- CrMnAs2, (010) thin film, roughly 12 angstroms thick, using the ordered phase's crystallographic axes, outermost chromium atoms replaced by vanadium: revPBE density of states within about 0.2 eV of the Fermi level 0.847 states/eV per atom, spin polarisation near the Fermi level 8.92 %, largest spin moment on one atom 2.029 μB
- In2PSb in P3m1, (11-20) slab, slab thickness = 6.6 Å: DFT (PBEsol) ionization potential 5.0 eV